Relaxed structures from a DFT study of Nb on Ga's site in GaAlAs2 (P-4m2)

They can include metastable forms and reference structures, such as a clean host or a free molecule. Learned potentials proposed many of the starting structures, and made any amorphous part.

A periodic cell (Al12As24Ga11Nb, charge +2), relaxed in DD-RSH-CAM:
48
Lattice="-4.0142 -8.0284 -5.6691 4.0142 -8.0284 5.6691 -8.0284 4.0142 5.6691" pbc="T T T"
Nb -4.024 -8.014 -5.632
Al -6.067 -6.037 -2.809
As -2.028 -12.031 -1.43
As -6.009 -8.036 -1.425
As -2.011 -8.024 -1.418
As -6.027 -4.018 -1.442
As -2.032 -4.009 -1.432
Ga -4.014 -8.03 0.013
Ga -4.029 -4.035 0.007
Ga -7.974 -4.028 0.059
As 0.001 -13.979 1.419
As -4.013 -10.04 1.431
As -0.004 -10.019 1.44
As -8.021 -6.047 1.429
As -4.01 -6.028 1.424
As 0.005 -6.035 1.436
As -0.006 -2.053 1.404
As -8.016 -1.997 1.419
As -4.022 -2.025 1.418
Al -6.031 -9.997 2.804
Al -2.015 -10.039 2.835
Al -6.007 -6.017 2.828
Al -2.01 -6.011 2.827
Al -6.017 -2.026 2.836
Al -9.997 -6.002 2.852
Al -9.987 -2.016 2.852
Al -2.057 -2.005 2.857
As -5.991 -8.025 4.227
As -2 -8.025 4.214
As -6.022 -4.023 4.234
As -2.005 -4.016 4.23
As -5.998 -0.014 4.227
As -6.032 -12.049 4.255
As 1.99 -8.023 4.257
Ga -8.016 -7.941 5.59
Ga -4.014 -4.013 5.646
Ga -8.019 -0.079 5.592
Ga -3.994 -8.028 5.66
Ga -0.074 -8.031 5.727
Ga -8.014 -4.012 5.658
Ga -0.018 -3.996 5.669
Ga -4.003 -0.01 5.665
As -4.011 -6.017 7.07
As -0.011 -6 7.094
As -4.01 -2.02 7.077
Al -6 -6.057 8.468
Al -2.027 -6.069 8.476
Al -5.998 -1.956 8.475

A periodic cell (Al12As24Ga11Nb, charge +1, net moment 1 μB), relaxed in DD-RSH-CAM:
48
Lattice="-4.0142 -8.0284 -5.6691 4.0142 -8.0284 5.6691 -8.0284 4.0142 5.6691" pbc="T T T"
Nb -4.025 -8.023 -5.645
Al -6.051 -6.021 -2.811
As -2.02 -12.044 -1.432
As -6.01 -8.033 -1.431
As -2.012 -8.026 -1.434
As -6.008 -4.009 -1.43
As -2.014 -4.005 -1.443
Ga -8.018 -8.035 -0.002
Ga -4.011 -8.029 0.005
Ga -7.979 -4.018 0.033
Ga -4.006 -4.023 0.002
As -0.01 -13.973 1.428
As -4.012 -10.038 1.428
As -0.006 -10.016 1.429
As -8.017 -6.036 1.427
As -4.007 -6.024 1.421
As -0.003 -6.037 1.423
As 0.009 -2.08 1.417
As -8.019 -2.001 1.426
As -4.015 -2.016 1.421
Al -6.025 -10.02 2.819
Al -2.012 -10.034 2.838
Al -10.007 -6.02 2.846
Al -6.008 -6.021 2.828
Al -2.009 -6.019 2.831
Al -10.009 -2.009 2.84
Al -6.014 -2.018 2.833
Al -2.031 -2.009 2.846
As -6.011 -8.028 4.226
As -2.025 -8.026 4.23
As 1.949 -8.019 4.245
As -6.023 -4.02 4.231
As -2.008 -4.017 4.233
As -6.002 -0.01 4.227
As -5.982 -12.053 4.254
Ga -8.025 -7.969 5.622
Ga -8.021 -0.059 5.616
Ga -4.018 -8.027 5.668
Ga -0.06 -8.029 5.697
Ga -8.024 -4.013 5.656
Ga -4.017 -4.014 5.654
Ga -0.01 -4.006 5.669
As -4.014 -6.015 7.083
As -0.008 -6.011 7.096
As -4.011 -2.017 7.085
Al -6.013 -6.033 8.477
Al -2.016 -6.046 8.488
Al -6.015 -1.982 8.477

A periodic cell (Al12As24Ga11Nb, net moment 2 μB), relaxed in DD-RSH-CAM with forces of up to 0.16 eV/Å left:
48
Lattice="-4.0142 -8.0284 -5.6691 4.0142 -8.0284 5.6691 -8.0284 4.0142 5.6691" pbc="T T T"
Nb -4.018 -8.019 -5.655
Al -1.997 -10.052 -2.82
Al -6.034 -6.005 -2.82
As -2.006 -12.058 -1.425
As -6.013 -8.026 -1.437
As -2.001 -8.021 -1.45
As -6.021 -4.004 -1.417
As -1.996 -3.993 -1.42
Ga -4 -8.021 -0.015
Ga -8.016 -4.011 0.011
Ga -4.005 -4.01 0.001
As -4.005 -10.025 1.407
As -0.006 -10.032 1.402
As -8.029 -6.029 1.426
As -4.011 -6.019 1.419
As -0.005 -6.026 1.414
As -8.028 -1.996 1.423
As -4.011 -2.008 1.429
As 0.007 -13.99 1.477
As 0.002 -2.061 1.467
Al -6.009 -10.035 2.812
Al -2.005 -10.038 2.828
Al 1.993 -10.045 2.814
Al -6.018 -6.024 2.829
Al -2.009 -6.023 2.833
Al -10.016 -1.979 2.85
Al -6.021 -2.006 2.831
Al -2.014 -2.024 2.854
As -5.976 -12.044 4.205
As -6.028 -8.036 4.224
As -2.022 -8.035 4.233
As 1.963 -8.034 4.199
As -6.024 -4.016 4.23
As -6.016 0.002 4.233
As -2.027 -4.028 4.252
Ga -8.03 -8.024 5.657
Ga -4.026 -8.024 5.66
Ga -0.016 -8.039 5.658
Ga -8.03 -4.01 5.66
Ga -4.028 -4.029 5.677
Ga -0.005 -4.013 5.665
Ga -8.021 -0.008 5.661
Ga -4.008 -0.004 5.664
As -4.018 -6.033 7.102
As 0.006 -6.03 7.075
As -4.016 -2.012 7.087
Al -1.992 -6.029 8.486
Al -6.028 -2.002 8.485

A periodic cell (Al12As24Ga11Nb, charge -2, net moment 2 μB), relaxed in DD-RSH-CAM:
48
Lattice="-4.0142 -8.0284 -5.6691 4.0142 -8.0284 5.6691 -8.0284 4.0142 5.6691" pbc="T T T"
Al -2.035 -10.059 -2.852
Al -2.026 -5.972 -2.854
Al -6.054 -5.929 -2.797
As -2.035 -12.075 -1.467
As -6.031 -8.025 -1.487
As -2.035 -8.016 -1.481
As -2.031 -3.969 -1.451
As -6.034 -3.943 -1.389
Ga -4.041 -8.021 -0.024
Ga -0.038 -8.037 -0.017
Ga -8.062 -3.981 -0.011
Ga -4.023 -3.991 0.01
Ga -0.023 -4.008 -0.028
As -0.08 -10.056 1.372
As -4.018 -10.035 1.394
As -8.056 -6.015 1.401
As -4.015 -6.018 1.412
As -0.077 -6.015 1.372
As -8.061 -1.969 1.399
As -0.048 -13.955 1.477
As -4.026 -2.058 1.484
As -0.054 -2.078 1.474
Al -6.024 -10.054 2.801
Al -6.038 -6.028 2.802
Al -6.054 -2.002 2.817
Al -2.045 -9.935 2.882
Al -2.037 -6.145 2.891
Al -2.038 -2.103 2.887
As 1.857 -8.026 3.979
As -6.061 -12.036 4.232
As -6.026 -8.039 4.2
As -6.056 -4.02 4.221
As -6.034 0.01 4.219
As -2.035 -4.1 4.272
As -1.791 -8.047 4.362
Ga -3.921 -8.042 5.525
Ga -8.048 -8.03 5.62
Ga -3.999 0.007 5.633
Nb 3.804 -8.013 5.682
Ga -4.046 -4.05 5.674
Ga -0.013 -4.041 5.67
Ga 1.184 -8.037 6.393
As -4.033 -6.085 7.046
As -4.022 -1.999 7.047
As -0.011 -5.99 7.129
Al -6.063 -6.04 8.388
Al -6.065 -1.991 8.389
Al -2.031 -6.001 8.484

A periodic cell (Al12As24Ga11Nb, charge -4), relaxed in DD-RSH-CAM:
48
Lattice="-4.0142 -8.0284 -5.6691 4.0142 -8.0284 5.6691 -8.0284 4.0142 5.6691" pbc="T T T"
Al -2.138 -9.99 -2.949
Al -2.157 -6.07 -2.939
Al -5.917 -5.92 -2.856
As -2.007 -11.95 -1.478
As -5.976 -7.995 -1.497
As -1.965 -8.032 -1.445
As -2.028 -4.119 -1.444
As -6.046 -3.962 -1.389
Ga -8.179 -3.989 -0.081
Ga -3.964 -12.062 0.01
Ga -0.033 -12.014 0.044
Ga -3.983 -8.029 -0.011
Ga -4.016 -3.998 0.023
Ga 0.016 -8.057 0.144
Ga -0.04 -4.065 0.077
As -0.092 -14.181 1.192
As -0.084 -1.875 1.195
As -3.923 -10.036 1.429
As -8.061 -6.004 1.379
As -8.098 -1.998 1.403
As -3.956 -6.025 1.452
As 0.211 -6.017 1.549
As 0.196 -10.095 1.551
As -4.035 -2.113 1.602
Al -5.979 -10.079 2.805
Al -6.03 -6.028 2.803
Al -1.903 -2.063 2.828
Al -1.891 -9.965 2.866
Al -1.888 -6.138 2.876
Al -6.108 -2.009 2.863
As 1.048 -8.04 3.759
As -6.078 -8.042 4.191
As -1.951 -4.07 4.235
As -6.07 -4.033 4.249
As -6.082 0.031 4.219
As -6.285 -11.987 4.283
As -1.87 -8.063 4.389
Nb 3.089 -8.031 5.04
Ga -4.003 -8.059 5.533
Ga -3.992 -4.025 5.617
Ga -4 0.035 5.566
Ga 0.836 -8.016 6.342
As -3.969 -6.067 6.983
As -3.92 -1.966 6.974
As -0.011 -5.909 7.26
Al -2.081 -5.924 8.551
Al -5.593 -5.995 8.808
Al -5.529 -2.063 8.837

A periodic cell (Al12As24Ga11Nb, charge -3, net moment 3 μB), relaxed in DD-RSH-CAM:
48
Lattice="-4.0142 -8.0284 -5.6691 4.0142 -8.0284 5.6691 -8.0284 4.0142 5.6691" pbc="T T T"
Al -2.021 -10.064 -2.825
Al -2.016 -5.97 -2.83
Al -6.006 -5.933 -2.821
As -2.017 -12.099 -1.461
As -6.021 -8.019 -1.485
As -2.013 -8.019 -1.461
As -6.026 -3.947 -1.393
As -2.002 -3.949 -1.443
Ga -0.029 -12.117 -0.012
Ga -8.01 -8.011 -0.041
Ga -4.027 -8.025 -0.019
Ga -0.03 -8.042 0.014
Ga -8.079 -3.979 -0.03
Ga -4.012 -3.981 0.001
Ga -0.017 -3.948 0.012
As -0.07 -10.091 1.359
As -4.009 -10.043 1.395
As -8.05 -6.009 1.407
As -4.006 -6.01 1.409
As -0.068 -5.989 1.358
As -8.058 -1.968 1.401
As 0.009 -14.053 1.474
As -4.031 -2.079 1.518
As 0.011 -1.996 1.477
Al -6.018 -10.081 2.812
Al -6.033 -6.033 2.806
Al -6.063 -2.001 2.834
Al -2.025 -9.941 2.877
Al -2.02 -6.14 2.886
Al -1.988 -2.08 2.858
As 1.669 -8.025 3.904
As -6.046 -8.05 4.204
As -6.057 -4.026 4.232
As -6.039 0.024 4.223
As -6.104 -12.021 4.274
As -2.024 -4.088 4.256
As -1.802 -8.047 4.366
Ga -3.937 -8.042 5.52
Nb 3.66 -8.026 5.57
Ga -0.005 -4.05 5.664
Ga -4.033 -4.049 5.667
Ga 1.105 -8.042 6.365
As -4.019 -6.083 7.045
As -4.009 -1.995 7.038
As -0.013 -5.974 7.157
Al -6.053 -6.032 8.386
Al -6.052 -1.999 8.382
Al -2.03 -5.959 8.512

A periodic cell (Al12As24Ga11Nb, charge -2, net moment 4 μB), relaxed in DD-RSH-CAM with forces of up to 0.13 eV/Å left:
48
Lattice="-4.0142 -8.0284 -5.6691 4.0142 -8.0284 5.6691 -8.0284 4.0142 5.6691" pbc="T T T"
Al -5.995 -6 -2.854
Al -1.988 -10.061 -2.807
Al -2.002 -5.987 -2.809
As -2.003 -12.084 -1.424
As -6.006 -8.007 -1.439
As -1.991 -8.022 -1.448
As -6.008 -3.995 -1.42
As -1.953 -3.972 -1.42
Ga -0.026 -12.105 0.031
Ga -8.005 -8.037 0.002
Ga -3.991 -8.014 -0.012
Ga -0.009 -8.023 0.007
Ga -8.021 -4.002 -0.003
Ga -3.984 -3.989 -0.023
As -0.012 -10.051 1.381
As -4.011 -10.029 1.399
As -8.024 -6.022 1.426
As -4.012 -5.999 1.412
As -0.023 -6.003 1.394
As -8.034 -1.997 1.434
As -4.004 -2.009 1.434
As 0.03 -14.047 1.493
As 0.046 -2.024 1.514
Al -6.008 -10.074 2.828
Al -2.004 -10.036 2.824
Al 1.979 -10.025 2.811
Al -6.018 -6.036 2.834
Al -2.016 -6.028 2.838
Al 1.979 -6.036 2.809
Al -6.016 -1.994 2.833
Al -1.976 -1.992 2.829
As 1.884 -8.028 4.146
As -5.961 -12.048 4.219
As -6.056 -8.051 4.228
As -2.051 -8.037 4.239
As -6.029 -4.016 4.231
As -2.038 -4.017 4.236
As -6.008 0.012 4.239
Ga -0.008 -8.049 5.647
Nb 3.945 -8.04 5.632
Ga -4.051 -8.026 5.661
Ga -4.026 -4.04 5.678
Ga -0.008 -4.031 5.66
Ga -8 0.055 5.707
As -4.017 -6.036 7.114
As 0.014 -6.043 7.072
As -4.02 -2.022 7.093
Al -1.973 -5.997 8.5

A periodic cell (Al12As24Ga11Nb, charge -1, net moment 1 μB), relaxed in DD-RSH-CAM with forces of up to 0.11 eV/Å left:
48
Lattice="-4.0142 -8.0284 -5.6691 4.0142 -8.0284 5.6691 -8.0284 4.0142 5.6691" pbc="T T T"
Al -2.007 -10.054 -2.817
Al -6.004 -6.013 -2.828
Al -1.996 -5.992 -2.817
As -1.996 -8.021 -1.454
As -1.986 -12.066 -1.432
As -6.005 -8.024 -1.434
As -6.006 -3.999 -1.432
As -1.97 -3.987 -1.429
Ga 0.009 -12.084 0.022
Ga -8.015 -8.031 -0.007
Ga -3.99 -8.015 -0.016
Ga -0.008 -8.026 -0.006
Ga -8.013 -4.007 -0.013
Ga -3.986 -4.006 -0.013
As -3.997 -10.024 1.395
As -0.003 -10.041 1.38
As -8.036 -6.023 1.419
As -4.01 -6.012 1.417
As -0.005 -6.021 1.392
As -8.032 -2 1.419
As -3.999 -2.013 1.431
As 0.017 -14.065 1.471
As 0.01 -1.99 1.46
Al -6.002 -10.03 2.802
Al -1.994 -10.03 2.819
Al -6.024 -6.03 2.825
Al -2.001 -6.034 2.826
Al -6.019 -1.999 2.824
Al -1.986 -2.013 2.848
As -5.956 -12.044 4.166
As -6.029 -8.038 4.22
As -2.014 -8.036 4.237
As 1.945 -8.038 4.155
As -6.03 -4.014 4.221
As -2.02 -4.032 4.237
As -6.011 0.003 4.229
Ga -4.025 -8.026 5.656
Ga 0.005 -8.045 5.654
Ga -4.024 -4.032 5.662
Ga 0.01 -4.018 5.652
Ga -8.005 0.033 5.694
As -4.012 -6.03 7.093
As 0.023 -6.034 7.069
As -4.016 -2.016 7.077
Al -6.039 -6.036 8.469
Al -1.977 -6.034 8.476
Al -6.035 -2.001 8.474
Nb -4.021 -4.006 11.274

A periodic cell (Al12As24Ga11Nb, charge -1, net moment 3 μB), relaxed in DD-RSH-CAM:
48
Lattice="-4.0142 -8.0284 -5.6691 4.0142 -8.0284 5.6691 -8.0284 4.0142 5.6691" pbc="T T T"
Al -1.994 -10.061 -2.804
Al -6.016 -6.007 -2.818
Al -1.987 -5.982 -2.803
As -1.99 -8.02 -1.452
As -1.991 -12.084 -1.434
As -6.009 -8.022 -1.434
As -6.026 -3.996 -1.418
As -1.985 -3.971 -1.42
Ga -8.021 -8.024 -0.011
Ga -3.988 -8.012 -0.018
Nb -12.026 -4.01 0.02
Ga -8.046 -4 -0.013
Ga -4.002 -3.998 -0.009
As -3.993 -10.026 1.387
As -0.002 -10.049 1.381
As -8.036 -6.016 1.42
As -4.009 -6.009 1.415
As -0.008 -6.014 1.386
As -8.033 -1.999 1.425
As -3.998 -2.001 1.421
As 0.019 -13.993 1.522
As 0.01 -2.06 1.52
Al -6.001 -10.042 2.782
Al -1.997 -10.039 2.817
Al -6.023 -6.027 2.82
Al -2 -6.028 2.824
Al -6.014 -1.997 2.819
Al -2.005 -2.02 2.859
As -5.965 -12.046 4.136
As 1.983 -8.038 4.147
As -6.026 -8.045 4.211
As -2.005 -8.039 4.223
As -6.027 -4.013 4.218
As -2.023 -4.038 4.246
As -6.016 0.011 4.221
Ga -4.017 -8.035 5.644
Ga 0.036 -8.043 5.626
Ga -8.024 -8.063 5.669
Ga -8.029 -4.015 5.661
Ga -4.027 -4.034 5.663
Ga 0.007 -4.029 5.657
Ga -8.015 0.033 5.677
As -4.014 -6.039 7.078
As 0.031 -6.048 7.065
As -4.018 -2.012 7.068
Al -6.031 -6.02 8.46
Al -1.98 -6.025 8.455
Al -6.034 -2.02 8.461
